First-principles data

1. Mg4As3 (magnesium arsenide) in I-43d, Pb_Mg center, 1 of 16 replaced: vdW-DF3-opt2 (remark: doubtful: it includes the strain energy of another functional's geometry) substitution energy 1.4 eV
2. SrIr2B2 in Fddd, Al substituting for B, 1 in 12: rev-vdW-DF2 (remark: doubtful: it includes the strain energy of another functional's geometry) substitution energy 0.6 eV
3. SeO2 in Pmc21, P_Se center (site 2 of 2), 1 of 8 replaced: rVV10 (remark: doubtful: the cell isn't fully relaxed) substitution energy -1.9 eV
4. GaNaGeS4 in I-4, Si_Ge center, 1 of 4 replaced: WC (remark: doubtful: it includes the strain energy of another functional's geometry) substitution energy -1.0 eV